First-principles data

According to r²SCAN on r²SCAN+rVV10 geometries, a freestanding (011)-oriented Hf0.5Zr0.5O2 thin film 8 cation layers thick, cut from the ferroelectric orthorhombic Pca2_1 phase (polar along c, Hf and Zr alternating plane by plane, strained biaxially to -3%, 1 OH⁻ at the positive end and 1 H⁺ at the negative end of the polarization, per 35 Å² cell) (remark: not checked against measurements; the bare film is only metastable; it may have no barrier to the lower form; only metastable) has an E(products) − E(reactants) per pair of charges put on the faces when the bare slab takes up H2O of -4.287 eV.

At the PBEsol on r²SCAN+rVV10 geometries level, a free-standing (110) slab of tetragonal (P42/nmc) ZrO2 with 6 cation layers (indexed in a 3.6 × 3.6 × 5.2 Å basis, double-sided HCl adsorption, 2 per side per 26 Å² cell) (remark: not checked against measurements; the bare film is only metastable; it may have no barrier to the lower form; only metastable) shows an adsorption energy per HCl relative to the bare film (negative if favorable) of -1.525 eV.

According to PBEsol on r²SCAN+rVV10 geometries, a free-standing (010) film of 4 cation layers cut from polar orthorhombic (Pca21) HfO2 (polar axis c, with 2 × (O replaced by 2 F) on each face per 26 Å² cell) (remark: not checked against measurements; the bare film is only metastable; it may have no barrier to the lower form; only metastable) has a ΔE_rxn per O exchanged for 2 F (clean-slab reference, HF consumed, H2O formed, negative if favored) of -2.284 eV.